Compound; Space group; Case; Method; Remark; Result
clean (0001) facet of Ru; -; "reaction Ru(cymene)(chd) → Ru(cymene)* + chd* (Ru(cymene)(chd) = (1,3-cyclohexadiene)(p-cymene)ruthenium) at a full inhibitor layer of (dimethylamino)trimethylsilane (bound by SiMe3(NMe2) → SiC5H14N* + ½ H2; 1.9 per nm²), less one molecule per cell,, cell footprint 1.57 nm²"; r2SCAN+rVV10; "not checked against measurements; a spectator ligand has slipped on or left its metal; an unconfirmed saddle"; "E_TS relative to the separated reactants -0.53 eV; activation barrier from the adsorbed state 1.58 eV; ΔE_TS, inhibited minus uninhibited surface, each at its best site 2.28 eV"
amorphous InGaZnO4; -; "O atom (bonded to 1 In and 3 Zn; 2.65 Å from the defect) at an O vacancy holding one H (charge +1; as H on metal; the missing O was bonded to 1 In and 3 Zn; nearest metals Zn at 1.9 Å, Zn at 2.0 Å, In at 2.0 Å, Zn at 2.8 Å and Zn at 3.3 Å)"; LAK on r2SCAN geometries; "such values missed their lab check; a learned potential made the glass; includes a lasting rearrangement of the glass; the sign means little, as η is near 1"; ¹⁷O quadrupolar coupling constant C_Q -1.39 MHz
amorphous Al2O3 with 7.2 OH/nm²; -; "WCl5 adsorbed on a full inhibitor layer of acetic acid (bound by AcOH + OH* → C2H3O2* + H2O; 5.4 per nm²), less one molecule per cell,, cell footprint 1.11 nm²"; transition-state theory on rev-vdW-DF2//r2SCAN+rVV10; "not checked against measurements; one patch of a glass that a learned potential made; the reference layer relaxed to a lower form; the slab has a lower form; with estimated vibrations"; "Arrhenius activation energy of molecular desorption at 400 °C 1.24 eV; log10(k_des/s⁻¹) for molecular desorption at 250 °C 6.1; log10(k_des/s⁻¹) for molecular desorption at 400 °C 8.8; log10(k_des/s⁻¹) for molecular desorption at 550 °C 10.5"
rhombohedral lanthanum aluminium oxide; -; oxygen divacancy (V(O)–V(O)), most favourable atomic arrangement for each defect charge; HSE06 hybrid DFT; "a doubtful electronic state; its two charges lie on unlike sites or axes; not checked against measurements"; ε(2+/+) − E_v 3.70 eV
SiH3F adsorbed on δ-Ni2Si(100) (b < a < c setting) with Ni termination; -; -; r2SCAN+rVV10//rev-vdW-DF2; the same calculation in rev-vdW-DF2 missed its lab check; "energy of adsorption (negative = exothermic) -2.13 eV; reaction energy to form it from the gases HF, SiH4 and H2 -3.28 eV"
fluorite-type cobalt disilicide; -; vacancy–As complex (V(Si)–As(Si)), in the lowest-energy configuration along its migration path; DFT (PBEsol); "a rival form or path lies close; not checked against measurements"; relaxation volume -2.1 Å^3
dangling bond on an N atom bonded to three Ga, near SiO2/polar-Al0.25Ga0.75N interfaces; -; 1.0 Å into the Al0.25Ga0.75N from interface 2, the N face, (000-1), of Al0.25Ga0.75N against SiO2, total charge 0, reaction: N• + H2 → N-H + H; r2SCAN + harmonic transition-state theory; "one path at one site in one model; only H's modes are counted; no tunnelling; not checked against measurements"; "H/D KIE for the forward step at 125 °C 3.1; H/D KIE for the forward step at 400 °C 2.3; ratio of reverse rate constants for H and D, k_r(H)/k_r(D), at 125 °C 2.2; ratio of reverse rate constants for H and D, k_r(H)/k_r(D), at 400 °C 1.8"
hexagonal wurtzite Ga0.67Sc0.33N(0001) slab between the Ta-terminated (111) surfaces of two TaN electrodes shorted together; -; single-domain film 8 cation planes thick, less abundant cation ordered in zigzag chains, TaN in the rock-salt structure strained to match the film; r2SCAN+rVV10; "the same calculation in HSE06 missed its lab check; the electrode is strained by up to 6.5%; an interface reacted"; "n-type Schottky barrier with polarisation pointing away from the interface 1.79 eV; φ_Bn at the interface where P points from the film into the electrode 1.09 eV; hole barrier height for polarization directed away from the interface 1.64 eV; p-type Schottky barrier with polarisation pointing towards the interface 2.34 eV"
F out-diffusion at the Si-terminated tetragonal WSi2(112) surface; -; 1.2 F/nm², subsurface (≤ 2.15 Å deep) → surface, most stable site of each; rev-vdW-DF2; "not checked against measurements; only for the fall into a nearer minimum, so the whole way out may be far slower; the saddle leads to a state with a displaced host atom"; attempt frequency ν_0 (T = 300 °C) 8.6e+12 s⁻¹
the gas-phase dissociative electron attachment e⁻ + n-C3F7 → CF3CF2CF⁻ + F; -; parent molecule: heptafluoropropyl radical; r2SCAN-D4//ωB97X-D3(BJ); not checked against measurements; thermodynamic threshold energy at 0 K 2.86 eV
W native oxide, modeled as a-WO3 with 4.1 OH/nm²; -; reaction Hf(OiPr)4 → Hf(OiPr)3* + OiPr* (Hf(OiPr)4 = tetraisopropoxohafnium), cell footprint 1.46 nm²; optB88-vdW//r2SCAN+rVV10; "not checked against measurements; one patch of a glass that a learned potential made"; reaction energy to the adsorbed products, relative to the separated reactants -1.92 eV
diamond-cubic Ge; Fd-3m; Li on Ge's site, charge -1, 2 unpaired electrons, no free-carrier scattering, 1e20 defects/cm³; PBEsol (partly with r2SCAN force constants) + T-matrix and Boltzmann transport; "the same calculation in r2SCAN missed its lab check on dopants that give free carriers; leaves out scattering by the defect's spin or reorientation; rough, as its electronic state depends on the k-points; the host's gap nearly or wholly closes in this functional; rough, as an atom is too loosely held to be harmonic"; "average inverse phonon lifetime due to defects at 0.5 THz 0.55 ns⁻¹; average inverse phonon lifetime due to defects at 1 THz 26 ns⁻¹; average inverse phonon lifetime due to defects at 1.5 THz 170 ns⁻¹; average inverse phonon lifetime due to defects at 2 THz 94 ns⁻¹; average inverse phonon lifetime due to defects at 3 THz 87 ns⁻¹; average inverse phonon lifetime due to defects at 4 THz 140 ns⁻¹"
amorphous MoO3, OH coverage 4.1 nm⁻² (native MoOx model); -; reaction O-H* + HfI4 → O-HfI3* + HI, in-plane cell area 1.46 nm², pressure of the gas 10 Pa; transition-state theory on r2SCAN+rVV10; "this method missed its lab check on sticking probabilities; a structure isn't fully relaxed; includes a rearrangement of the surface; one patch of a glass that a learned potential made"; "log10 of the net turnover frequency in s⁻¹ at 150 °C, neglecting competing reactions 4.0; log10 of the net turnover frequency in s⁻¹ at 250 °C, neglecting competing reactions 3.9; log10 of the net turnover frequency in s⁻¹ at 350 °C, neglecting competing reactions 3.9; log10 of the net turnover frequency in s⁻¹ at 450 °C, neglecting competing reactions 3.8"
low quartz (silicon(IV) oxide); -; S–P complex (S(O)–P(Si)), charge +1, atom: S with 1 P at 2.00 Å and 1 Si at 2.13 Å, part of the defect; HSE06 ΔSCF on r2SCAN geometries; such values missed their lab check, which had only other elements; S 2p XPS chemical shift vs. S on the O site (q = 0) 2.01 eV
elemental silicon; -; Zr interstitial (Zr(i)), μ_tot(q = +2) = 2 μB, μ_tot(q = +1) = 3 μB; HISS; "the spin is unsure; such values missed their lab check"; "vertical optical emission energy, conduction band to defect, charge +2 before capture 0.88 eV; E_abs for electron photoemission to the conduction band from q = +1 (vertical) 1.05 eV; vertical emission energy for radiative hole capture at charge state +1 0.37 eV; vertical photoionisation energy for hole release from charge state +2 0.53 eV"
Nb- and N-doped o-Hf0.5Zr0.5O2 (Pca2₁), Nb on 12.5% of cation sites and N on 6.25% of anion sites; -; unstressed, disorder represented by a single Hf14Zr14Nb4O60N4 quasirandom cell; r2SCAN+rVV10; not checked against measurements; "arithmetic mean of the Voigt and Reuss bulk moduli 219 GPa; isotropic aggregate shear modulus, (G_V + G_R)/2 114 GPa"